{"compound": "LiBiCl4", "space_group": "I4_1/a, no. 88", "method": "r²SCAN", "ΔEf [eV atom⁻¹]": -1.4}
{"compound": "CsInBr4", "space_group": "I4_1/a, no. 88", "method": "PBE", "ΔEf [eV atom⁻¹]": -1.2}